Simulation summary

1. post-perovskite magnesium metasilicate, [010]–[100] shear strain: +2.25%: GGA-PBEsol calculated band gap 5.0 eV; vs measured: unstrained MgSiO3 (enstatite, Pbca): band gap = 8.8 eV (300 K, normal-incidence specular reflectance)
2. chalcopyrite copper gallium disulfide: evGW0@PBEsol calculated smallest direct gap 1.884 eV; vs measured: band gap = 2.4 eV (chalcopyrite, 300 K)